Computed values

We ran HSE06 on r²SCAN+rVV10 geometries on zinc-blende-type ZnO alloyed with Li and Al at cation fractions of 4.17% and 4.17%, respectively (no applied stress, one SQS realization with cell contents Zn44Li2Al2O48) (remark: this method missed its lab check) and found that its calculated band gap (counting any defect levels) is 2.39 eV.
When Ca/Si co-substituted GaN in the layered hexagonal phase, kept flat, with cation-site fractions of 8.33% and 8.33%, respectively (Ga40Ca4Si4N48 SQS supercell, one configuration, coherent with wurtzite (0001) at 0% biaxial strain) is calculated with r²SCAN+rVV10 (remark: the same calculation in HSE06 missed its lab check), the calculated band gap (counting any defect levels) is 2.04 eV.
When (In + F)-doped rutile TiO2 (16-f.u. cell, 1 Ti replaced with In, 1 O replaced with F) (stress-free Cm structure, most stable atomic arrangement found) is calculated with DD-PBE0 on r²SCAN+rVV10 geometries (remark: not checked against measurements), the calculated band gap is 3.18 eV.
We ran HSE06 on r²SCAN+rVV10 geometries on a bilayer of GaSe-type GaInTe2 (Te-Ga-In-Te from the bottom) on GaSe-type GaInTe2 (Te-In-Ga-Te from the bottom) in AbbA CbbC stacking (sites lettered from the bottom, anions in capitals) (remark: not checked against measurements) and found that its calculated band gap is 1.47 eV.
When polar orthorhombic HfO2 (space group 29) with cation-site Ca at 6.25% and compensating O vacancies on 3.12% of the O sublattice (biaxially strained (0%) (001) film, single Hf30Ca2O62 SQS, coherent polarization reversal through the tetragonal structure) is calculated with HSE06 on r²SCAN+rVV10 geometries (remark: the tetragonal structure is distorted), the calculated band gap (at the transition state) is 5.50 eV.
When zinc-blende-type GaN alloyed with Be and Ge at cation fractions of 16.7% and 16.7%, respectively (no applied stress, one SQS realization with cell contents Ga32Be8Ge8N48) is calculated with HSE06 on r²SCAN+rVV10 geometries (remark: this method missed its lab check), the calculated band gap (counting any defect levels) is 3.33 eV.
We ran HSE06 on r²SCAN+rVV10 geometries on wurtzite AlN with 8.33% Ca and 8.33% Sn on the cation sublattice (stress-free, single Al40Ca4Sn4N48 special quasirandom structure, collective polarization reversal through the hexagonal-BN-like intermediate) and found that its calculated band gap (at the transition state) is 3.19 eV.
When Be,O-codoped wurtzite Al0.75Sc0.25N with 2.08% of the cation sites occupied by Be and 2.08% of the anion sites by O (no applied stress, one quasirandom Al35Sc12BeN47O supercell, lowest-energy route found for polarity inversion of 48 f.u., path unconstrained) is calculated with HSE06 on r²SCAN+rVV10 geometries, the calculated band gap (at the transition state) is 4.10 eV.
We ran LDA on polar orthorhombic HfO2 (space group 29) with cation-site Lu at 6.25% and compensating O vacancies on 1.56% of the O sublattice ((001)-oriented film at -2% biaxial strain, single Hf30Lu2O63 special quasirandom structure) (remark: not checked against measurements) and found that its calculated band gap (counting any defect levels) is 3.29 eV.
When wurtzite GaN with Be on 8.33% of the cation sites and Si on 8.33% of the cation sites (stress-free, one quasi-random Ga40Be4Si4N48 cell, uniform polarization reversal through the layered hexagonal structure) is calculated with HSE06 on r²SCAN+rVV10 geometries, the calculated band gap (at the transition state) is 2.88 eV.
When the antipolar Pbca polymorph of Hf0.5Zr0.5O2 co-substituted with lanthanum (6.25% of metal sites) and cerium (3.12% of metal sites) and compensated by oxygen vacancies (1.56% of oxygen sites) (no applied stress, one SQS realization with cell contents Zr15Hf14La2CeO63) is calculated with HSE06 on r²SCAN+rVV10 geometries (remark: not checked against measurements), the calculated band gap (counting any defect levels) is 4.01 eV.
When a vdW bilayer of GaSe with zero twist angle and AbbA BccB stacking (anion sites in capitals, lowest plane first, at a biaxial strain of -4%) is calculated with HSE06 on r²SCAN+rVV10 geometries (remark: not checked against measurements), the calculated band gap is 2.87 eV.
We ran HSE06 on r²SCAN+rVV10 geometries on rock-salt AlN co-doped with 4.17 at.% Ga and 4.17 at.% Gd (cation basis) (no applied stress, one SQS realization with cell contents Al44Ga2Gd2N48) (remark: this method missed its lab check; 4f levels left out) and found that its calculated band gap (counting any defect levels) is 4.91 eV.
We ran HSE06 on r²SCAN+rVV10 geometries on polar orthorhombic (Pca21) ZrO2 with Mg on 6.25% of the cation sites and compensating vacancies on 3.12% of the O sites ((001) film at 0% biaxial strain, one quasi-random Zr30Mg2O62 cell, uniform polarization reversal through the tetragonal structure) (remark: the polar phase is strongly distorted) and found that its calculated band gap (at the transition state) is 5.44 eV.
We ran r²SCAN+rVV10 on Mg/Ge co-substituted AlN in the layered hexagonal phase, kept flat, with cation-site fractions of 12.5% and 12.5%, respectively (no applied stress, one SQS realization with cell contents Al36Mg6Ge6N48) (remark: the same calculation in HSE06 missed its lab check) and found that its calculated band gap (counting any defect levels) is 2.62 eV.
We ran HSE06 on r²SCAN+rVV10 geometries on polar orthorhombic Hf0.5Zr0.5O2 (space group 29) with cation-site Sc at 12.5% and compensating O vacancies on 3.12% of the O sublattice (Hf14Zr14Sc4O62 SQS (one configuration), (001) film strained biaxially by -2%, collective polarization reversal with role reversal of polar and spacer layers) (remark: the polar phase is strongly distorted) and found that its calculated band gap (at the transition state) is 5.30 eV.